Ca₄Ir₂InGaN₂ (I4/mmm, #139)
functional: HISS
remark: doubtful: the cell and its end members may not have kept one structure
energy of mixing ΔE_mix (reference states: Ca₂IrInN and Ca₂IrGaN, both in space group P4/mmm): 2.685 meV atom⁻¹